Simulation summary

optB88-vdW//rev-vdW-DF2 gives cyclo[CCHCHCHCHCH](ads) + O(ads) → cyclo[CCCHCHCHCH](ads) + OH(ads) on Ir(111) (remark: not checked against measurements) a ΔE_rxn (species adsorbed separately) of 0.35 eV. HSE06 (relaxed in HSE06) predicts that a peroxide O-O bond arising from self-trapping of holes (net charge +2) in low-density InGaZnO4 glass (ρ = 5.53 g·cm⁻³) (on atoms within a few Å of an O site at the top of the valence band, originally bonded to Ga at 1.95 Å, Zn at 1.97 Å, Zn at 2.04 Å, Zn at 2.08 Å, Fermi level at the conduction band minimum, against the perfect film) (remark: a learned potential made the glass; not checked against measurements, and a related check on crystals missed; one site in one model) has a formation energy in charge state +2 of 3.17 eV. transition-state theory on r²SCAN-D4//PBE0-D3(BJ) predicts that the gas-phase reaction TiCp(OMe)3 + NH3 → Ti(NH2)(OMe)3 + CpH (remark: not checked against measurements; the barrier from the reactants' complex may be much higher) has a decadic logarithm of the rate per molecule (s⁻¹) at T = 200 °C with 100 Pa of the co-reactant of -8.7, a decadic logarithm of the rate per molecule (s⁻¹) at T = 300 °C with 100 Pa of the co-reactant of -6.7 and a decadic logarithm of the rate per molecule (s⁻¹) at T = 400 °C with 100 Pa of the co-reactant of -5.3. LAK + defect scattering theory predicts that Ta on Sc's site in Al3Sc (Pm-3m) (remark: not checked against measurements) has a residual resistivity per atomic percent in the dilute limit of 5.60 μΩ cm per at.%. transition-state theory on ωB97M-V//r²SCAN+rVV10 predicts that (cyclopentadienyl)tris(dimethylamido)hafnium adsorbed on a full inhibitor layer of benzotriazole (bound by benzotriazole + NH2* → C6H4N3* + NH3; 3.4 per nm²), less one molecule per cell, on amorphous Si3N4 with 4.3 NH2 and 4.3 NH per nm² (1.16 nm² cell, gas at 10 Pa) (remark: not checked against measurements; one patch of a glass that a learned potential made; the slab has a lower form; with estimated vibrations) has a log10(equilibrium coverage) of the molecularly adsorbed species at 250 °C, as a fraction of sites and with reactions neglected of -4.5. ωB97M-V//ωB97X-D3(BJ) predicts that the gas-phase reaction HfCp2Cl2 + Si(NH2)3 → HfCp2Cl + SiCl(NH2)3 (second reactant: a molecular model of a K centre, which is a threefold Si with an unpaired electron; surface modeled: silicon nitride) (remark: not checked against measurements; strong spin-orbit coupling is left out) has a Δ_rH(298 K) of -54.7 kJ/mol, a molar Gibbs energy change on reaction at 100 °C and a pressure of 1 bar of -56.4 kJ/mol, a molar Gibbs energy change on reaction at 200 °C and a pressure of 1 bar of -56.8 kJ/mol, a molar Gibbs energy change on reaction at 300 °C and a pressure of 1 bar of -57.2 kJ/mol and a molar Gibbs energy change on reaction at 400 °C and a pressure of 1 bar of -57.6 kJ/mol. HSE06 on r²SCAN geometries predicts that an O atom (bonded to 1 In, 1 Ga and 1 Zn at 1.86 to 2.12 Å) in amorphous In-Ga-Zn oxide (In:Ga:Zn = 1:3:6) (defect-free, quenched sample 1) (remark: such values missed their lab check; a learned potential made the glass) has a C_Q(¹⁷O) of 5.33 MHz. PBEsol ΔSCF on r²SCAN+rVV10 geometries gives a Cl atom (bonded to C of the surface; accepting an H bond from O) of reacted ClF3 (split into CH3Cl (with CH3 from the slab, with no bond to the surface), CH3F (with CH3 from the slab, with no bond to the surface) and 2 × F (on Si)) on (101)-oriented α-cristobalite SiO2 with surface concentrations of 2.4 × 10¹⁴ OSi(CH3)3/cm² and 2.4 × 10¹⁴ OH/cm² (surface coverage 0.61 nm⁻²) (remark: its lab check passed, but had no case like this; one of several forms of this termination; other products may be lower) a Cl 2p3/2 binding energy (referenced to the vacuum level of the adsorbate-free surface, calibrated to one measured line) of 204.88 eV.